Simulation summary

crystal & symmetry & case & theory & result \\
\hline
Sc6Ir5 & Immm & - & PBEsol & Debye temperature (elastic) 319.2 K \\
corundum-type In2O3 & R-3c & (0001) surface, 4.9 Å film & WC & surface formation energy 1.3 J/m^2 \\
K7TaAs4 & Pmn21 & neutral K monovacancy (V_K) (16-fold site), 24-atom cell & BEEF-vdW & net spin magnetisation per cell 0.998 Bohr magnetons; max. atomic spin moment ms 0.136 Bohr magnetons \\
In3P2As & P63mc & neutral P monovacancy (V_P) (site 1 of 2), 36-atom cell, from the pure elements & PET-OMat-S (machine-learned potential) & E_f 2.2 eV \\
D022 niobium trialuminide & I4/mmm & Bi replacing Nb (Bi_Nb), 1 in 9 & optB88-vdW & DOS near EF (about ±0.4 eV) 0.323 states/eV per atom \\
Sc4FeCo3 & Fmmm & - & MACE-MPA-0 (machine-learned potential) & volume per atom 15 Å³/atom \\
CsTlCl2 & R3m & Cd substituting for Tl, 14.3% Cd & PBEsol & calculated largest eigenvalue gap in the neighborhood of the Fermi level 1.962 eV; calculated ε(lowest unoccupied) − ε(highest occupied) 0.470 eV \\
La2TaN3O(100) surface & Immm & 7.9 Å film & HISS & ionisation energy 3.7 eV \\